DFT results

According to r²SCAN ΔSCF, an In atom (with a share of the trapped electrons; neighbours O at 2.21, 2.27, 2.40 and 2.50 Å; nearest metal Zn at 2.63 Å; 2.54 Å from the defect) at interstitial H (charge -1; as a hydroxyl; nearest metals In at 2.5 Å, Zn at 2.7 Å, In at 2.7 Å, In at 2.8 Å and Zn at 3.1 Å) in amorphous In-Ga-Zn-O (In:Ga:Zn = 3:1:1) (remark: not checked against measurements; a learned potential made the glass; it may ionize in a larger cell; metals trap two of the electrons, and in HSE06 such forms are almost never as stable as charge +1; without the cell's charged background, about 0.2 eV higher per unit of positive charge) has a ΔBE(In 3d) relative to the In mean in the defect-free film of -0.45 eV.